DFT results

## Pca2₁ ZrO2 with 12.5% Ga on cation sites, compensated by vacancies on 3.12% of O sites, (001) film with εxx = εyy = 0% in the film plane, one quasirandom Zr28Ga4O62 supercell, monodomain, index 1 for the long axis, index 3 for the polarization direction relative to fluorite
DFT (r2SCAN) results
remark: not checked against measurements; the polar phase is strongly distorted
piezoelectric coefficient e33: -1.07 C/m²
piezoelectric coefficient e31: 0.44 C/m²
piezoelectric coefficient e32: -2.36 C/m²
piezoelectric coefficient e15: -0.09 C/m²
piezoelectric coefficient e24: 0.86 C/m²

## polar orthorhombic (space group No. 29) HfO2 co-substituted with Y (6.25% of cation sites) and Sc (6.25% of cation sites) plus compensating O-site vacancies (3.12% of O sites), 0 GPa, Hf28Y2Sc2O62 quasirandom supercell, single configuration, single domain, 1-axis on the long axis, 3-axis on the polarization vector as defined from cubic fluorite
DFT-PBEsol results
remark: not checked against measurements
piezoelectric coefficient e33: -1.00 C/m²
piezoelectric coefficient e31: -0.88 C/m²
piezoelectric coefficient e32: -1.16 C/m²
piezoelectric coefficient e15: -0.04 C/m²
piezoelectric coefficient e24: 0.62 C/m²

## Pca2₁ Hf0.5Zr0.5O2 with 6.25% Ca on cation sites, compensated by vacancies on 3.12% of O sites, (111) film with εxx = εyy = 0% in the film plane, one quasirandom Hf15Zr15Ca2O62 supercell, monodomain, index 1 for the long axis, index 3 for the polarization direction relative to fluorite
DFT (LDA) results
remark: not checked against measurements
piezoelectric coefficient e33: -1.24 C/m²
piezoelectric coefficient e31: -0.39 C/m²
piezoelectric coefficient e32: -1.44 C/m²
piezoelectric coefficient e15: -0.03 C/m²
piezoelectric coefficient e24: 0.69 C/m²

## polar orthorhombic (Pca21) Hf0.5Zr0.5O2 with Sc on 18.8% of the cation sites and compensating vacancies on 4.69% of the O sites, stress-free, one quasi-random Hf13Zr13Sc6O61 cell, single domain, axis 1 the long one and 3 along the polarization as counted from fluorite
DFT (r2SCAN) results
remark: not checked against measurements; the polar phase is strongly distorted; a more distorted form of the stress-free polar phase is lower; functionals disagree widely
piezoelectric coefficient e33: 0.43 C/m²

## (Mg, Zr)-codoped w-AlN with Mg on 8.33% and Zr on 8.33% of cation sites, single-domain (0001) epitaxial film, +2% biaxial strain, alloy modeled by one Al40Mg4Zr4N48 SQS
DFT (r2SCAN) results
remark: not checked against measurements
piezoelectric coefficient e33: 2.37 C/m²
piezoelectric coefficient e31: -0.53 C/m²
piezoelectric coefficient e15: -0.17 C/m²
piezoelectric modulus e31,f of a laterally clamped film: -1.59 C/m²

## wurtzite AlN alloyed with In at 16.7% of cation sites, with In filling contiguous (0001) planes in turn, unstrained single-domain Al40In8N48 supercell
DFT-PBEsol results
remark: not checked against measurements
piezoelectric coefficient e33: 1.35 C/m²
piezoelectric coefficient e31: -0.58 C/m²
piezoelectric coefficient e15: -0.39 C/m²
piezoelectric modulus e31,f of a laterally clamped film: -0.99 C/m²

## wurtzite AlN doped with 8.33% Y on the cation sites, single-domain (0001) epitaxial film, -2% biaxial strain, alloy modeled by one Al44Y4N48 SQS
DFT (r2SCAN) results
remark: not checked against measurements
piezoelectric coefficient e33: 1.28 C/m²
piezoelectric coefficient e31: -0.75 C/m²
piezoelectric coefficient e15: -0.49 C/m²
piezoelectric modulus e31,f of a laterally clamped film: -1.16 C/m²

## wurtzite GaN doped with 8.33% Y on the cation sites, single-domain (0001) epitaxial film, -1% biaxial strain, alloy modeled by one Ga44Y4N48 SQS
DFT-PBEsol results
remark: not checked against measurements
piezoelectric coefficient e33: 0.92 C/m²
piezoelectric coefficient e31: -0.58 C/m²
piezoelectric coefficient e15: -0.37 C/m²
piezoelectric modulus e31,f of a laterally clamped film: -0.89 C/m²

## wurtzite ZnO doped with 16.7% Mg on the cation sites, single-domain (0001) epitaxial film, -2% biaxial strain, alloy modeled by one Zn40Mg8O48 SQS
DFT-PBEsol results
remark: not checked against measurements
piezoelectric coefficient e33: 1.05 C/m²
piezoelectric coefficient e31: -0.76 C/m²
piezoelectric coefficient e15: -0.57 C/m²
piezoelectric modulus e31,f of a laterally clamped film: -1.25 C/m²

## Pca2₁ Hf0.75Zr0.25O2 with 6.25% Sc on cation sites, compensated by vacancies on 1.56% of O sites, 0 GPa, Hf23Zr7Sc2O63 quasirandom supercell, single configuration, single domain, 1-axis on the long axis, 3-axis on the polarization vector as defined from cubic fluorite
hybrid DFT (HSE06) results
remark: not checked against measurements
piezoelectric coefficient e33: -1.15 C/m²
piezoelectric coefficient e31: -1.63 C/m²
piezoelectric coefficient e32: -1.36 C/m²
piezoelectric coefficient e15: -0.26 C/m²
piezoelectric coefficient e24: 0.55 C/m²

## Pca2₁ ZrO2 with 6.25% Sc on cation sites, compensated by vacancies on 1.56% of O sites, 0 GPa, Zr30Sc2O63 quasirandom supercell, single configuration, single domain, 1-axis on the long axis, 3-axis on the polarization vector as defined from cubic fluorite
DFT-PBEsol results
remark: not checked against measurements
piezoelectric coefficient e33: -1.35 C/m²
piezoelectric coefficient e31: -1.28 C/m²
piezoelectric coefficient e32: -1.63 C/m²
piezoelectric coefficient e15: -0.21 C/m²
piezoelectric coefficient e24: 0.76 C/m²

## polar orthorhombic (space group No. 29) Hf0.5Zr0.5O2 co-substituted with La (3.12% of cation sites) and Ga (3.12% of cation sites) plus compensating O-site vacancies (1.56% of O sites), 0 GPa, Hf15Zr15LaGaO63 quasirandom supercell, single configuration, single domain, 1-axis on the long axis, 3-axis on the polarization vector as defined from cubic fluorite
r2SCAN+rVV10 results
remark: not checked against measurements
piezoelectric coefficient e33: -1.70 C/m²
piezoelectric coefficient e31: -1.45 C/m²
piezoelectric coefficient e32: -1.75 C/m²
piezoelectric coefficient e15: -0.19 C/m²
piezoelectric coefficient e24: 0.53 C/m²

## polar orthorhombic (space group No. 29) Hf0.5Zr0.5O2 co-substituted with Al (6.25% of cation sites) and Si (3.12% of cation sites) plus compensating O-site vacancies (1.56% of O sites), 0 GPa, Zr15Hf14Al2SiO63 quasirandom supercell, single configuration, single domain, 1-axis on the long axis, 3-axis on the polarization vector as defined from cubic fluorite
DFT-PBEsol results
remark: not checked against measurements
piezoelectric coefficient e33: -1.57 C/m²
piezoelectric coefficient e31: -1.77 C/m²
piezoelectric coefficient e32: -1.65 C/m²
piezoelectric coefficient e15: -0.47 C/m²
piezoelectric coefficient e24: 0.89 C/m²

## wurtzite Ga0.75Sc0.25N doped with 50% Al on the cation sites, no applied stress, one SQS realization with cell contents Al24Sc12Ga12N48, uniformly poled (one domain)
DFT (LDA) results
remark: not checked against measurements
piezoelectric coefficient e33: 2.17 C/m²
piezoelectric coefficient e31: -0.70 C/m²
piezoelectric coefficient e15: -0.30 C/m²
piezoelectric modulus e31,f of a laterally clamped film: -1.85 C/m²

## titanium-doped ZrO2 in the polar Pca2_1 phase, Ti on 12.5% of cation sites, (111) film with εxx = εyy = -2% in the film plane, one quasirandom Zr28Ti4O64 supercell, monodomain, index 1 for the long axis, index 3 for the polarization direction relative to fluorite
DFT (LDA) results
remark: not checked against measurements
piezoelectric coefficient e33: -2.47 C/m²
piezoelectric coefficient e31: -1.30 C/m²
piezoelectric coefficient e32: -2.15 C/m²
piezoelectric coefficient e15: -0.22 C/m²
piezoelectric coefficient e24: 0.92 C/m²

## wurtzite GaN doped with 8.33% Sc on the cation sites, single-domain (0001) epitaxial film, 0% biaxial strain, alloy modeled by one Ga44Sc4N48 SQS
DFT-PBEsol results
remark: not checked against measurements
piezoelectric coefficient e33: 0.95 C/m²
piezoelectric coefficient e31: -0.46 C/m²
piezoelectric coefficient e15: -0.29 C/m²
piezoelectric modulus e31,f of a laterally clamped film: -0.75 C/m²

## (Zn, Hf)-codoped w-AlN with Zn on 8.33% and Hf on 8.33% of cation sites, single-domain (0001) epitaxial film, +1% biaxial strain, alloy modeled by one Al40Zn4Hf4N48 SQS
DFT-PBEsol results
remark: not checked against measurements
piezoelectric coefficient e33: 2.09 C/m²
piezoelectric coefficient e31: -0.64 C/m²
piezoelectric coefficient e15: -0.26 C/m²
piezoelectric modulus e31,f of a laterally clamped film: -1.52 C/m²

## germanium-doped ZrO2 in the polar Pca2_1 phase, Ge on 3.12% of cation sites, 0 GPa, Zr31GeO64 quasirandom supercell, single configuration, single domain, 1-axis on the long axis, 3-axis on the polarization vector as defined from cubic fluorite
DFT-PBEsol results
remark: not checked against measurements
piezoelectric coefficient e33: -1.63 C/m²
piezoelectric coefficient e31: -1.83 C/m²
piezoelectric coefficient e32: -1.88 C/m²
piezoelectric coefficient e15: -0.31 C/m²
piezoelectric coefficient e24: 0.86 C/m²

## oxygen-deficient ferroelectric o-phase HfO2 (Pca2_1), uncompensated, O-site vacancy fraction 1.56%, Hf32O63 supercell, -2% biaxial strain in the (111) film plane, monodomain, long axis in direction 1 and fluorite-referenced polarization in direction 3
DFT (r2SCAN) results
remark: not checked against measurements
piezoelectric coefficient e33: -1.67 C/m²
piezoelectric coefficient e31: -1.30 C/m²
piezoelectric coefficient e32: -1.48 C/m²
piezoelectric coefficient e15: -0.14 C/m²
piezoelectric coefficient e24: 0.70 C/m²

## wurtzite AlN doped with 4.17% Fe on the cation sites, no applied stress, one SQS realization with cell contents Al46Fe2N48, uniformly poled (one domain)
DFT-PBEsol results
remark: not checked against measurements
piezoelectric coefficient e33: 1.55 C/m²
piezoelectric coefficient e31: -0.62 C/m²
piezoelectric coefficient e15: -0.32 C/m²
piezoelectric modulus e31,f of a laterally clamped film: -1.11 C/m²

## wurtzite AlN doped with 33.3% La on the cation sites, single-domain (0001) epitaxial film, -3% biaxial strain, alloy modeled by one Al32La16N48 SQS
DFT-PBEsol results
remark: not checked against measurements; functionals disagree widely
piezoelectric coefficient e33: 0.58 C/m²

## wz-AlN with Si and compensating vacancies on 6.25% and 2.08% of the cation lattice sites, respectively, single-domain (0001) epitaxial film, +2% biaxial strain, alloy modeled by one Al44Si3N48 SQS
DFT (LDA) results
remark: not checked against measurements
piezoelectric coefficient e33: 2.09 C/m²
piezoelectric coefficient e31: -0.55 C/m²
piezoelectric coefficient e15: -0.24 C/m²
piezoelectric modulus e31,f of a laterally clamped film: -1.30 C/m²

## w-Al0.83Sc0.17N with 6.25% O on the anion sublattice and 2.08% compensating vacancies on the cation sublattice, no applied stress, one SQS realization with cell contents Al39Sc8N45O3, uniformly poled (one domain)
DFT (r2SCAN) results
remark: not checked against measurements
piezoelectric coefficient e33: 2.19 C/m²
piezoelectric coefficient e31: -0.65 C/m²
piezoelectric coefficient e15: -0.26 C/m²
piezoelectric modulus e31,f of a laterally clamped film: -1.63 C/m²

## wurtzite GaN doped with 41.7% Sc on the cation sites, single-domain (0001) epitaxial film, -1% biaxial strain, alloy modeled by one Ga28Sc20N48 SQS
DFT (r2SCAN) results
remark: not checked against measurements
piezoelectric coefficient e33: 1.48 C/m²
piezoelectric coefficient e31: -0.57 C/m²
piezoelectric coefficient e15: -0.28 C/m²
piezoelectric modulus e31,f of a laterally clamped film: -1.39 C/m²

## wurtzite GaN doped with 33.3% La on the cation sites, single-domain (0001) epitaxial film, +2% biaxial strain, alloy modeled by one Ga32La16N48 SQS
DFT-PBEsol results
remark: not checked against measurements; functionals disagree widely
piezoelectric coefficient e33: 1.71 C/m²

## polar orthorhombic (Pca21) ZrO2 with La on 6.25% of the cation sites, Gd on 6.25% of the cation sites and compensating vacancies on 3.12% of the O sites, stress-free, one quasi-random Zr28La2Gd2O62 cell, single domain, axis 1 the long one and 3 along the polarization as counted from fluorite
r2SCAN+rVV10 results
remark: not checked against measurements; the polar phase is strongly distorted; functionals disagree widely
piezoelectric coefficient e33: 0.13 C/m²

## (Li, Ti)-codoped w-GaN with Li on 4.17% and Ti on 8.33% of cation sites, no applied stress, one SQS realization with cell contents Ga42Ti4Li2N48, uniformly poled (one domain)
r2SCAN+rVV10 results
remark: not checked against measurements
piezoelectric coefficient e33: 0.83 C/m²
piezoelectric coefficient e31: -0.40 C/m²
piezoelectric coefficient e15: -0.26 C/m²
piezoelectric modulus e31,f of a laterally clamped film: -0.64 C/m²

## wz-Al0.75Sc0.25N with Hf and compensating vacancies on 6.25% and 2.08% of the cation lattice sites, respectively, single-domain (0001) epitaxial film, -1% biaxial strain, alloy modeled by one Al32Sc12Hf3N48 SQS
r2SCAN+rVV10 results
remark: not checked against measurements
piezoelectric coefficient e33: 2.52 C/m²
piezoelectric coefficient e31: -0.71 C/m²
piezoelectric coefficient e15: -0.28 C/m²
piezoelectric modulus e31,f of a laterally clamped film: -2.11 C/m²

## polar o-phase ZrO2 (Pca2_1) doped with La on 6.25% of cation sites, with 1.56% of the O sites vacant for charge compensation and a further 3.12% vacant uncompensated, 0 GPa, Zr30La2O61 quasirandom supercell, single configuration, single domain, 1-axis on the long axis, 3-axis on the polarization vector as defined from cubic fluorite
DFT (r2SCAN) results
remark: not checked against measurements; the gap is narrow, which makes responses unsure
piezoelectric coefficient e33: -1.64 C/m²
piezoelectric coefficient e31: -1.63 C/m²
piezoelectric coefficient e32: -1.82 C/m²
piezoelectric coefficient e15: -0.26 C/m²
piezoelectric coefficient e24: 0.60 C/m²

## wz-Al0.75Sc0.25N with Si and compensating vacancies on 6.25% and 2.08% of the cation lattice sites, respectively, single-domain (0001) epitaxial film, -3% biaxial strain, alloy modeled by one Al32Sc12Si3N48 SQS
DFT (r2SCAN) results
remark: not checked against measurements
piezoelectric coefficient e33: 1.35 C/m²
piezoelectric coefficient e31: -0.71 C/m²
piezoelectric coefficient e15: -0.52 C/m²
piezoelectric modulus e31,f of a laterally clamped film: -1.24 C/m²

## wurtzite Al0.75Sc0.25N with 4.17% of the anions replaced by As, no applied stress, one SQS realization with cell contents Al36Sc12N46As2, uniformly poled (one domain)
DFT-PBEsol results
remark: not checked against measurements
piezoelectric coefficient e33: 2.10 C/m²
piezoelectric coefficient e31: -0.65 C/m²
piezoelectric coefficient e15: -0.27 C/m²
piezoelectric modulus e31,f of a laterally clamped film: -1.65 C/m²

## wurtzite GaN with Sc on 16.7% of the cation sites, (0001) film at -2% biaxial strain, one quasi-random Ga40Sc8N48 cell, single domain
r2SCAN+rVV10 results
remark: not checked against measurements
piezoelectric coefficient e33: 0.77 C/m²
piezoelectric coefficient e31: -0.62 C/m²
piezoelectric coefficient e15: -0.42 C/m²
piezoelectric modulus e31,f of a laterally clamped film: -0.89 C/m²